{"compound": "HfTa2W3", "space_group": "R3m", "method": "r2SCAN", "density [g/cm³]": 16.72, "energy of cohesion [eV/atom]": 7.79, "total DOS at the Fermi energy [per eV per atom]": 0.339}
{"compound": "TiTa2AgZnSn2Ge", "space_group": "Cm", "method": "r2SCAN", "remark": "the magnetic order is undecided", "magnetic moment per atom [μB per atom]": 0.01}